Simulation summary

compound, symmetry, case, functional, result, experiment
LiS2Y, "R-3m, No. 166", "Ti atom occupying an Y lattice site, 25% Ti doping", PBEsol, net spin moment of the cell 0.997 μB; largest spin moment on one atom 0.659 μB, -
gamma-InSe, R3m, -, PBE+D3, calculated widest gap near the Fermi level 0.438 eV; calculated gap between filled and empty levels 0.438 eV, "band gap 1.32 eV (rhombohedral, indirect)"
FeNi2, I4/mmm, "(110) surface, 8.9 Å film", EAM (force field), surface energy 1.76 J/m², -
CuAu-ordered In0.5Ga0.5P, "P-4m2, No. 115", -, PBEsol+D3, volume 22.5 Å³ per atom, -